First-principles data

r2SCAN+rVV10 predicts that the (010) surface of Lu2Si2O7 (lutetium disilicate) (space group No. 14) (thickness t = 5.3 Å) has an ionization energy of 6.7 eV.

HSE06 predicts that a free-standing 2D crystal of MoSnPtS6 (space group No. 149) (thickness of 2 layers) (remark: doubtful: the cells may differ in a second way, such as a distortion that only some of them made, so their differences needn't come from the stated change) has an ionization energy of 5.9 eV.

PBEsol predicts that the (100) surface of Tl2MgSiSe4 (space group No. 121) (thickness t = 4.0 Å) has an ionization energy of 5.7 eV.

r2SCAN gives the (100) surface of SnMnTl2Te4 (space group No. 121) (thickness t = 4.2 Å) (remark: not the ground state) an ionization energy of 5.1 eV.